Calculated properties

Within r2SCAN, the Mössbauer signal from 237Np nuclei in Li2NpF8 (space group No. 139) is found to have an isomer shift against NpAl2 (Np) of -59 mm/s.

Within r2SCAN+rVV10, C10H24Mn2O14 (space group No. 2) is found to have an electron mass within layers of 6.4 m_e, an electron density of states mass of 5.7 m_e, an effective density of conduction states at 300 K of 3.5e+20 per cm³, a distance to the next conduction band of its spin of 0.15 eV, a hole density of states mass of 30 m_e and an effective density of valence states at 300 K of 4.1e+21 per cm³.

GdLuCu2O2S2 (space group No. 99) was studied in r2SCAN, where its quadrupole coupling size (Lu) equals 1842 MHz, its highest NQR line (Lu) equals 395 MHz, its field gradient Vzz (Cu) equals 0.71 ×10²¹ V/m², its field gradient's asymmetry (Cu) equals 0.53, its quadrupole coupling size (Cu) equals 3.77 MHz and its highest NQR line (Cu) equals 1.97 MHz.

nickel niobate (space group No. 60) was studied in r2SCAN+U, where its gap slope with pressure equals -18.7 meV/GPa, its calculated gap slope with log volume equals 3.11 eV, its log moment slope with log volume equals -0.03 and its hydrostatic bulk modulus equals 166 GPa.

Within r2SCAN+U, AgMn7O12 (space group No. 204) is found to have a log moment slope with log volume of 0.41 and a hydrostatic bulk modulus of 204 GPa.

Within r2SCAN, Y2Ir3PdSi4 (space group No. 115) is found to have a states at the Fermi level of 0.42 per eV per atom.

Within r2SCAN, CaCo2BP (space group No. 107) is found to have a bulk modulus of 105 GPa.

HfZr14Nb (space group No. 38) was studied in r2SCAN, where its volume equals 23.1 Å³ per atom.

Within r2SCAN, EuMnOsP2 (space group I-4m2) is found to have an electrons per atom (filled shells, Eu 5d) of 1.8, an electrons per atom (filled shells, Eu 4f) of 6.8, a band centre from the Fermi level (filled shells, Eu 4f) of -0.50 eV, an electrons per atom (filled shells, Mn 3d) of 5.7, a band centre from the Fermi level (filled shells, Mn 3d) of -3.06 eV and an electrons per atom (filled shells, Os 5d) of 7.1.

Within r2SCAN, ZrCoRhAl (space group No. 216) is found to have a mean Bader basin volume (Zr) of 12.5 Å³, a mean Bader basin volume (Co) of 15.9 Å³, a mean Bader basin volume (Rh) of 22.8 Å³ and a mean Bader basin volume (Al) of 8.6 Å³.

Within HSE06, CaCuTeO5 (space group No. 15) is found to have a calculated least direct gap of 3.52 eV and a calculated band gap with spin-orbit coupling of 3.47 eV.

TaNbSi4 (space group C2/m) was studied in r2SCAN, where its interband ε2 (0.5 eV) equals 7.0, its interband ε2 (0.75 eV) equals 14, its interband ε2 (1 eV) equals 17, its interband ε2 (1.25 eV) equals 20, its interband ε2 (1.5 eV) equals 19 and its interband ε2 (2 eV) equals 21.

Y3CuSnS7 (space group No. 173) was studied in r2SCAN, where its bulk modulus equals 64 GPa.

Within r2SCAN, UNTe (space group No. 129) is found to have an elastic constant (C11) of 186 GPa, an elastic constant (C12) of 41.6 GPa, an elastic constant (C13) of 17.9 GPa, an elastic constant (C33) of 20.2 GPa, an elastic constant (C44) of 18.0 GPa and an elastic constant (C66) of 37.8 GPa.

Within r2SCAN, SrCuAuP (space group No. 129) is found to have a formation energy of -0.69 eV per atom.

K3Nb(O2)4 (space group I-42m) was studied in r2SCAN, where its electron density of states mass equals 3.0 m_e, its effective density of conduction states at 300 K equals 1.3e+20 per cm³, its distance to the next conduction band equals 0.72 eV, its hole mass equals 5.3 m_e, its hole density of states mass equals 7.5 m_e and its effective density of valence states at 300 K equals 5.2e+20 per cm³.